Zn2SSe [Cm], neutral Se vacancy (site 1 of 4), 32-atom cell, from the pure elements by r2SCAN => formation energy 3.7 eV
MoAl4 [I4/m, #87], (100) slab, 9.8 Å film by HISS => density of states within about 0.2 eV of the Fermi level 0.248 states/eV per atom
Fe3Ge2 [R-3m], (10-11) surface, 16.7 Å film by PBEsol => magnetic moment 1.0 μB per atom
RbAgH2Br4 [I222] by PET-OMat-S (machine-learned potential) => volume 30 Å³ per atom
NaMg2AlSe4 [I-42m, #121], (100) slab, 15.7 Å film by HSE06 => calculated smallest direct gap 2.559 eV
K2MnHgCl6 [P-1, #2], (110) slab, 14.4 Å film by PBEsol (remark: not the ground state; doubtful: the cells may differ in a second way, such as a distortion that only some of them made, so their differences needn't come from the stated change) => calculated band gap 1.8 eV
AgZn3InS5 [P1, #1], magnesium dopant on a zinc site (site 1 of 6), 1 in 12 by LDA => calculated widest gap near the Fermi level 1.288 eV, calculated gap between filled and empty levels 1.288 eV
A15 V3Au [Pm-3n, #223], rhenium dopant on a vanadium site, 1 in 24 by PBEsol => substitution energy 0.2 eV